First-principles data

FeZr3 (space group #63)
functional: PBEsol
enthalpy of formation: -0.16 eV atom⁻¹

NbTaTi3(110) surface (space group #12), 9.6 Å film
functional: HISS
remark: doubtful: it includes the strain energy of another functional's geometry
surface energy per unit area: 2.35 J m⁻²

Zn9Cu2Ca (space group #191), aluminum replacing zinc (AlZn) (8-fold site), 1 in 27
functional: HSE06
remark: doubtful: it includes the strain energy of another functional's geometry
substitution energy: -0.21 eV

Sn3Pd3Mg2(10-11) surface (space group #193), 10.9 Å film
functional: BLYP
remark: doubtful: it includes the strain energy of another functional's geometry
surface energy per unit area: 0.35 J m⁻²

ZnAgMgSr(11-20) surface (space group #160), 9.3 Å film
functional: r2SCAN
average nearest-neighbor distance: 2.841 angstrom
film thickness t from the outermost nuclear positions: 7.183 angstrom
shortest interatomic distance: 2.692 angstrom

Ga2Se2Te (space group Cc), neutral Te-on-Ga antisite (next to 3 Se and 1 Te), 40-atom cell, from the pure elements
functional: PBEsol
defect formation enthalpy ΔHf: 2.37 eV

Mo2Ta5 (space group #166)
functional: PET-OMAD-S (machine-learned potential)
Voigt–Reuss–Hill shear modulus: 49.77 GPa
E_VRH: 137.7 GPa
elastic stiffness c11: 255.5 GPa
elastic stiffness c12: 167.2 GPa
elastic stiffness c13: 163.3 GPa
elastic stiffness c33: 269.3 GPa

IrSn2 (space group Fm-3m)
functional: optB88-vdW
average DOS within approximately ±0.4 eV of the Fermi level: 0.455 states/eV per atom

Ni2TiHfSi2(11-20) surface (space group #160), 9.9 Å film
functional: MACE-MPA-0 (machine-learned potential)
surface energy per unit area: 2.04 J m⁻²

V2MgO5 (space group #63), cadmium replacing vanadium (Cd(V)), 8.33% Cd
functional: r2SCAN
remark: doubtful
calculated largest energy gap near the Fermi level: 0.424 eV

Bi2Pb2RbCs (space group #44)
functional: r2SCAN
calculated lowest direct bandgap: 0.576 eV

SnCs2Cl2At2(100) surface (space group #139), 8.3 Å film
functional: r2SCAN
surface energy per unit area: 0.16 J m⁻²

In2ZnSc (space group #63)
functional: r2SCAN
a-axis length: 6.220 angstrom
lattice constant b: 10.49 angstrom
lattice constant c: 5.011 angstrom

Zn4MgCa2Ge3 (space group #115), neutral calcium vacancy (VCa), 30-atom cell
functional: GAM
average DOS within approximately ±0.4 eV of the Fermi level: 0.274 states/eV per atom

Ag2FeLa5(010) surface (space group #55), 12.2 Å film
functional: HISS
average DOS within approximately ±0.2 eV of the Fermi level: 0.728 states/eV per atom

AlZr3C2 MAX phase, yttrium replacing zirconium (YZr) (6-fold site), 1 in 18
functional: r2SCAN+SOC
substitution energy: 1.46 eV

Fe6YSi6(10-11) surface (space group #191), 11.1 Å film
functional: PBEsol
E_vac − EF: 4.81 eV

SnS2 (stannic sulfide) (space group #166), yttrium replacing tin (YSn) (site 1 of 2), 1 in 12
functional: r2SCAN+rVV10
a-axis length: 3.685 angstrom
lattice constant c: 53.21 angstrom
mean distance between the dopant and its 6 nearest neighbours: 2.688 angstrom
ΔV_atom/V_atom: 0.370 %

LaAg4Zn8 (space group C2/m), neutral C interstitial, 26-atom cell, from the pure elements
functional: HSE06
remark: doubtful: it includes the strain energy of another functional's geometry
defect formation enthalpy ΔHf: 1.90 eV

L1₂-ordered AgPt3, nickel replacing silver (NiAg), 1 in 8
functional: r2SCAN
substitution energy: -0.15 eV

Pd8AuIn2 (space group C2/m)
functional: PET-MAD-S 1.6 (machine-learned potential)
enthalpy of formation: -0.35 eV atom⁻¹

V2Ti2MoC5 (space group R3m), neutral C vacancy (site 2 of 5), 40-atom cell
functional: r2SCAN
mean outward relaxation of the nearest neighbours around the defect: 0.096 angstrom
maximum host-atom displacement Δr_max: 0.130 angstrom

L12 Ni3Pt(111) surface (space group #221), 4.2 Å film
functional: PBEsol
E_vac − EF: 5.32 eV

vacancy-ordered double perovskite Rb2SnCl6 (space group Fm-3m)
functional: r2SCAN
highest zone-center phonon frequency of the computed cell: 308.0 1/cm